Simulation summary

| Formula | Symmetry | System | Method | Remark | Result |
|---|---|---|---|---|---|
| Ca₂Mg₂CuP₃ | No. 194 | v_P (q = 0) (7-fold site), supercell size: 48 atoms | r²SCAN | - | total magnetization of the cell 1 Bohr magnetons; maximum local spin moment 0.035 Bohr magnetons |
| Ir₃RhAl₆ | No. 156 | v_Al (q = 0) (site 3 of 6), supercell size: 30 atoms | r²SCAN | - | DOS within ~0.4 eV of E_F 0.399 states/eV per atom |
| Pt₅ZnAl₂ | No. 65 | - | MS1 | - | DOS within ~0.4 eV of E_F 0.200 states/eV per atom |
| Ba₃Sr₃Ta₂N₆ | No. 6 | - | GW (G0W0 from r2SCAN) | - | computed band gap 1.80 eV |
| Au₃In₂Sb | No. 12 | Sb_Au (q = 0) (site 2 of 2), supercell size: 36 atoms | GGA-PBEsol | - | DOS within ~0.4 eV of E_F 0.372 states/eV per atom |
| Ti2Mo2SeTe7 | P3m1 | - | rVV10 | - | DOS within ~0.4 eV of E_F 0.445 states/eV per atom |
| Hf₄O | No. 43 | - | SOGGA | doubtful: it includes the strain energy of another functional's geometry | formation energy per atom -1.16 eV atom⁻¹ |
| CsRbHgTe | F-43m | neutral Te-on-Hg antisite, 32-atom cell | HSE | - | computed widest band gap in the vicinity of the Fermi level 1.738 eV; total magnetization of the cell 2 Bohr magnetons; maximum local spin moment 0.907 Bohr magnetons |